At the PBEsol level, SrSnP2O8 (space group P-3) shows an elastic stiffness constant C33 of 82.13 GPa, an elastic stiffness constant C44 of 32.14 GPa, a polycrystalline Poisson's ratio ν (Hill average) of 0.231, a longitudinal sound speed in the polycrystalline material of 4.754 km/s, a polycrystalline shear wave velocity of 2.811 km/s and a Debye temperature Θ_D from the average sound velocity of 397.0 K. At the PBEsol level, Sr2AuO4 (space group I4/mmm) shows an elastic stiffness constant C33 of 263.2 GPa, an elastic stiffness constant C44 of 49.51 GPa, a polycrystalline Poisson's ratio ν (Hill average) of 0.303, a longitudinal sound speed in the polycrystalline material of 5.255 km/s, a polycrystalline shear wave velocity of 2.796 km/s and a Debye temperature Θ_D from the average sound velocity of 380.9 K. According to HSE12s, Ti4AlO2S (space group P-6m2) has an elastic stiffness constant C33 of 339.8 GPa, an elastic stiffness constant C44 of 146.1 GPa, a polycrystalline Poisson's ratio ν (Hill average) of 0.236, a longitudinal sound speed in the polycrystalline material of 8.493 km/s, a polycrystalline shear wave velocity of 4.992 km/s and a Debye temperature Θ_D from the average sound velocity of 716.9 K. At the PBEsol level, MgZn2O3 (space group P3m1) shows an elastic stiffness constant C33 of 224.9 GPa, an elastic stiffness constant C44 of 35.55 GPa, a polycrystalline Poisson's ratio ν (Hill average) of 0.361, a longitudinal sound speed in the polycrystalline material of 6.386 km/s, a polycrystalline shear wave velocity of 2.982 km/s and a Debye temperature Θ_D from the average sound velocity of 438.4 K. At the PBEsol level, CaCuAl4Ge2 (space group R-3m) shows an elastic stiffness constant C33 of 118.6 GPa, an elastic stiffness constant C44 of 45.76 GPa, a polycrystalline Poisson's ratio ν (Hill average) of 0.231, a longitudinal sound speed in the polycrystalline material of 5.896 km/s, a polycrystalline shear wave velocity of 3.486 km/s and a Debye temperature Θ_D from the average sound velocity of 430.8 K. At the PBEsol level, CaCu4Zn2 (space group I4/mmm) shows an elastic stiffness constant C33 of 186.5 GPa, an elastic stiffness constant C44 of 29.28 GPa, a polycrystalline Poisson's ratio ν (Hill average) of 0.336, a longitudinal sound speed in the polycrystalline material of 4.578 km/s, a polycrystalline shear wave velocity of 2.275 km/s and a Debye temperature Θ_D from the average sound velocity of 312.9 K. At the PBEsol level, CsNaLiSb (space group R3m) shows an elastic stiffness constant C33 of 21.15 GPa, an elastic stiffness constant C44 of 1.89 GPa and a polycrystalline Poisson's ratio ν (Hill average) of 0.288. According to PBEsol, Pd3Cu2In (space group P-6m2) has an elastic stiffness constant C33 of 239.2 GPa, an elastic stiffness constant C44 of 42.80 GPa, a ħω_p (directional average) of 5.127 eV, a free-carrier plasma energy in the ab plane of 5.617 eV, a Drude plasma energy ħω_p along the c axis of 3.971 eV and a mean ρ_0 × λ over crystal directions of 8.585 10⁻¹⁶ Ω m². At the PBEsol level, RuZn2Ga (space group P63/mmc) shows an elastic stiffness constant C33 of 201.1 GPa, an elastic stiffness constant C44 of 32.39 GPa, a polycrystalline Poisson's ratio ν (Hill average) of 0.350, a longitudinal sound speed in the polycrystalline material of 4.841 km/s, a polycrystalline shear wave velocity of 2.323 km/s and a Debye temperature Θ_D from the average sound velocity of 315.6 K. According to HSE06, K2GaF5 (space group P4/mmm) has an elastic stiffness constant C33 of 107.5 GPa, an elastic stiffness constant C44 of 6.36 GPa, a polycrystalline Poisson's ratio ν (Hill average) of 0.301, a longitudinal sound speed in the polycrystalline material of 3.768 km/s, a polycrystalline shear wave velocity of 2.011 km/s and a Debye temperature Θ_D from the average sound velocity of 257.4 K. At the PBEsol level, Sr2Cu2GeSi (space group P4mm) shows an elastic stiffness constant C33 of 52.27 GPa, an elastic stiffness constant C44 of 31.63 GPa, a ħω_p (directional average) of 4.008 eV, a free-carrier plasma energy in the ab plane of 4.752 eV, a Drude plasma energy ħω_p along the c axis of 1.739 eV and a mean ρ_0 × λ over crystal directions of 16.64 10⁻¹⁶ Ω m². At the PBEsol level, NbAlN2 (space group I41/amd) shows an elastic stiffness constant C33 of 671.0 GPa, an elastic stiffness constant C44 of 147.0 GPa, a polycrystalline Poisson's ratio ν (Hill average) of 0.250, a longitudinal sound speed in the polycrystalline material of 9.077 km/s, a polycrystalline shear wave velocity of 5.238 km/s and a Debye temperature Θ_D from the average sound velocity of 814.9 K. According to vdW-DF2, CsSrCO3F (space group P-6m2) has an elastic stiffness constant C33 of 81.66 GPa, an elastic stiffness constant C44 of 14.60 GPa, a polycrystalline Poisson's ratio ν (Hill average) of 0.308, a longitudinal sound speed in the polycrystalline material of 4.337 km/s, a polycrystalline shear wave velocity of 2.286 km/s and a Debye temperature Θ_D from the average sound velocity of 287.0 K. At the PBEsol level, PbGe2Si2 (space group R3m) shows an elastic stiffness constant C33 of 122.3 GPa, an elastic stiffness constant C44 of 32.80 GPa, a polycrystalline Poisson's ratio ν (Hill average) of 0.255, a longitudinal sound speed in the polycrystalline material of 4.427 km/s, a polycrystalline shear wave velocity of 2.538 km/s and a Debye temperature Θ_D from the average sound velocity of 288.1 K. At the HSE06 level, HfCuAl (space group P-6m2) shows an elastic stiffness constant C33 of 170.7 GPa, an elastic stiffness constant C44 of 95.91 GPa, a polycrystalline Poisson's ratio ν (Hill average) of 0.248, a longitudinal sound speed in the polycrystalline material of 5.034 km/s, a polycrystalline shear wave velocity of 2.915 km/s and a Debye temperature Θ_D from the average sound velocity of 377.9 K. According to PBEsol, CaPdRhP2 (space group I-4m2) has an elastic stiffness constant C33 of 248.9 GPa, an elastic stiffness constant C44 of 67.56 GPa, a ħω_p (directional average) of 3.842 eV, a free-carrier plasma energy in the ab plane of 2.861 eV, a Drude plasma energy ħω_p along the c axis of 5.282 eV and a mean ρ_0 × λ over crystal directions of 18.16 10⁻¹⁶ Ω m². According to PBEsol, SrAgPt2Sn (space group I-4m2) has an elastic stiffness constant C33 of 163.2 GPa, an elastic stiffness constant C44 of 24.81 GPa, a ħω_p (directional average) of 5.051 eV, a free-carrier plasma energy in the ab plane of 5.104 eV, a Drude plasma energy ħω_p along the c axis of 4.943 eV and a mean ρ_0 × λ over crystal directions of 13.99 10⁻¹⁶ Ω m². According to PBEsol, Ca3Mg2Cu2As4 (space group P-3m1) has an elastic stiffness constant C33 of 87.96 GPa, an elastic stiffness constant C44 of 41.37 GPa, a polycrystalline Poisson's ratio ν (Hill average) of 0.216, a longitudinal sound speed in the polycrystalline material of 5.274 km/s, a polycrystalline shear wave velocity of 3.173 km/s and a Debye temperature Θ_D from the average sound velocity of 380.1 K. According to HISS, PbSi2CGe2 (space group P3m1) has an elastic stiffness constant C33 of 218.6 GPa, an elastic stiffness constant C44 of 57.53 GPa, a polycrystalline Poisson's ratio ν (Hill average) of 0.208, a longitudinal sound speed in the polycrystalline material of 5.620 km/s, a polycrystalline shear wave velocity of 3.413 km/s and a Debye temperature Θ_D from the average sound velocity of 414.8 K. According to PBEsol, Sc3HfSb2C2 (space group P3m1) has an elastic stiffness constant C33 of 204.1 GPa, an elastic stiffness constant C44 of 65.56 GPa, a polycrystalline Poisson's ratio ν (Hill average) of 0.263, a longitudinal sound speed in the polycrystalline material of 5.385 km/s, a polycrystalline shear wave velocity of 3.056 km/s and a Debye temperature Θ_D from the average sound velocity of 391.1 K. According to HSE06, TiAu4Al3 (space group P4/mmm) has an elastic stiffness constant C33 of 191.3 GPa, an elastic stiffness constant C44 of 34.33 GPa, a polycrystalline Poisson's ratio ν (Hill average) of 0.392, a longitudinal sound speed in the polycrystalline material of 4.008 km/s, a polycrystalline shear wave velocity of 1.687 km/s and a Debye temperature Θ_D from the average sound velocity of 224.2 K. According to PBEsol, Sr2CaO2ClBr (space group I4mm) has an elastic stiffness constant C33 of 81.53 GPa, an elastic stiffness constant C44 of 11.97 GPa, a polycrystalline Poisson's ratio ν (Hill average) of 0.295, a longitudinal sound speed in the polycrystalline material of 4.713 km/s, a polycrystalline shear wave velocity of 2.542 km/s and a Debye temperature Θ_D from the average sound velocity of 308.1 K. According to HSE03, Zr4In3 (space group P6/mmm) has an elastic stiffness constant C33 of 198.5 GPa, an elastic stiffness constant C44 of 72.57 GPa, a polycrystalline Poisson's ratio ν (Hill average) of 0.204, a longitudinal sound speed in the polycrystalline material of 5.196 km/s, a polycrystalline shear wave velocity of 3.167 km/s and a Debye temperature Θ_D from the average sound velocity of 371.1 K. According to PBEsol, ScZrZnCd (space group I4/mmm) has an elastic stiffness constant C33 of 111.9 GPa, an elastic stiffness constant C44 of 71.70 GPa, a polycrystalline Poisson's ratio ν (Hill average) of 0.331, a longitudinal sound speed in the polycrystalline material of 4.582 km/s, a polycrystalline shear wave velocity of 2.301 km/s and a Debye temperature Θ_D from the average sound velocity of 285.6 K. According to PBEsol, BaCu3B2 (space group P6/mmm) has an elastic stiffness constant C33 of 241.1 GPa, an elastic stiffness constant C44 of 72.28 GPa, a ħω_p (directional average) of 4.625 eV, a free-carrier plasma energy in the ab plane of 4.533 eV, a Drude plasma energy ħω_p along the c axis of 4.802 eV and a mean ρ_0 × λ over crystal directions of 13.21 10⁻¹⁶ Ω m². At the PBEsol level, Mg3PtZn3Ge2 (space group P-62m) shows an elastic stiffness constant C33 of 124.2 GPa, an elastic stiffness constant C44 of 24.42 GPa, a polycrystalline Poisson's ratio ν (Hill average) of 0.348, a longitudinal sound speed in the polycrystalline material of 4.214 km/s, a polycrystalline shear wave velocity of 2.035 km/s and a Debye temperature Θ_D from the average sound velocity of 264.6 K. At the PBEsol level, Mg2SbN (space group R-3m) shows an elastic stiffness constant C33 of 144.3 GPa, an elastic stiffness constant C44 of 16.26 GPa, a polycrystalline Poisson's ratio ν (Hill average) of 0.289, a longitudinal sound speed in the polycrystalline material of 5.282 km/s, a polycrystalline shear wave velocity of 2.877 km/s and a Debye temperature Θ_D from the average sound velocity of 374.8 K. At the HSE06 level, Sc2PbZrO6 (space group R3) shows an elastic stiffness constant C33 of 208.0 GPa, an elastic stiffness constant C44 of 60.47 GPa, a polycrystalline Poisson's ratio ν (Hill average) of 0.310, a longitudinal sound speed in the polycrystalline material of 6.271 km/s, a polycrystalline shear wave velocity of 3.293 km/s and a Debye temperature Θ_D from the average sound velocity of 466.0 K. At the PBEsol level, LaTiNi2Ge2 (space group P-3m1) shows an elastic stiffness constant C33 of 174.7 GPa, an elastic stiffness constant C44 of 61.01 GPa, a ħω_p (directional average) of 3.332 eV, a free-carrier plasma energy in the ab plane of 3.279 eV, a Drude plasma energy ħω_p along the c axis of 3.437 eV and a mean ρ_0 × λ over crystal directions of 16.59 10⁻¹⁶ Ω m². According to PBEsol, TiGeAs (space group P4/nmm) has an elastic stiffness constant C33 of 260.1 GPa, an elastic stiffness constant C44 of 73.69 GPa, a ħω_p (directional average) of 4.637 eV, a free-carrier plasma energy in the ab plane of 5.444 eV, a Drude plasma energy ħω_p along the c axis of 2.288 eV and a mean ρ_0 × λ over crystal directions of 14.61 10⁻¹⁶ Ω m². According to HSE06, La3ZnIn2 (space group P4/mmm) has an elastic stiffness constant C33 of 69.09 GPa, an elastic stiffness constant C44 of 42.52 GPa, a polycrystalline Poisson's ratio ν (Hill average) of 0.254, a longitudinal sound speed in the polycrystalline material of 3.623 km/s, a polycrystalline shear wave velocity of 2.080 km/s and a Debye temperature Θ_D from the average sound velocity of 222.2 K. At the BEEF-vdW level, NbW3S8 (space group R-3m) shows an elastic stiffness constant C33 of 20.91 GPa, an elastic stiffness constant C44 of 4.42 GPa, a maximum zone-centre vibrational frequency of the computational cell of 387.8 cm-1 and a polycrystalline Poisson's ratio ν (Hill average) of 0.196.